First-principles data

Mg3Ca6SiSb2N2 (P-3m1, #164) / r2SCAN+rVV10 / magnetic moment per atom 0.00 μB/atom
SrFe2SiO5 (Cc) / r2SCAN+U (remark: the magnetic order is undecided) / magnetic moment per atom 0.00 μB/atom
BeSr2Ba2O5 (Cmcm, #63) / r2SCAN / magnetic moment per atom 0.00 μB/atom
Rb6S5F2 (P1) / r2SCAN+rVV10 / magnetic moment per atom 0.00 μB/atom
Y3SbAs2 (P-3m1) / r2SCAN / magnetic moment per atom 0.00 μB/atom
MnMo3C2 (Pc, #7) / r2SCAN / magnetic moment per atom 0.00 μB/atom
Lu2O3 (R-3c) / r2SCAN / magnetic moment per atom 0.00 μB/atom
Pb2MgIrO6 (C2/m) / r2SCAN / magnetic moment per atom 0.00 μB/atom
VCrAgO4 (P-1, #2) / r2SCAN+U (remark: the magnetic order is undecided) / magnetic moment per atom 0.57 μB/atom
Mo6TiTe6 (C2/m, #12) / r2SCAN+rVV10 / magnetic moment per atom 0.00 μB/atom
ordered In0.5Al1.5O3 (P4_2/mcm, #132) / r2SCAN / magnetic moment per atom 0.00 μB/atom
Fe3Cr3Si2P (P-62m, #189) / r2SCAN / magnetic moment per atom 0.00 μB/atom
FeRuSi2 (P21) / r2SCAN / magnetic moment per atom 0.00 μB/atom
Sn2Cr6YGe4 (P6/mmm, #191) / PBEsol / magnetic moment per atom 0.00 μB/atom
magnesium selenide (I-43m, #217) / r2SCAN+rVV10 / magnetic moment per atom 0.00 μB/atom
Al4MnC4 (P6_3/mmc, #194) / r2SCAN / magnetic moment per atom 0.00 μB/atom
Ba2Ag4O3 (Cmmm) / r2SCAN / magnetic moment per atom 0.00 μB/atom
AlGa2InO6 (P2/m, #10) / r2SCAN / magnetic moment per atom 0.00 μB/atom
MgGeBi2 (P-4m2, #115) / r2SCAN+rVV10 / magnetic moment per atom 0.00 μB/atom
MnCuZnP2 (Cm) / r2SCAN+rVV10 / magnetic moment per atom 0.04 μB/atom
Mo5AlO9 (P-3, #147) / r2SCAN+U / magnetic moment per atom 0.00 μB/atom
WAlAuO6 (P1, #1) / r2SCAN / magnetic moment per atom 0.00 μB/atom
Ge3MoN4 (P-6m2, #187) / r2SCAN / magnetic moment per atom 0.00 μB/atom
Os2Sr2O7 (Fd-3m, #227) / r2SCAN / magnetic moment per atom 0.00 μB/atom